Calculated properties

compound & symmetry & case & functional & result \\
\hline
Mn$_{4}$BaB & #62 & - & PBE & largest spin moment on one atom 3.260 μB \\
LiAlO2 & P41212 & +0.8% biaxial strain in the (001) plane & r2SCAN & hole mass (harmonic mean over directions) 2.595 m_e \\